| formula | symmetry | method | remark | LaTeF–YTeF mixing energy (R-3m endmembers as reference) [meV per atom] |
|---|---|---|---|---|
| YLa3Te4F4 | P2/m, monoclinic | DFT (r2SCAN) | doubtful: the cell and its end members may not have kept one structure | 44.57 |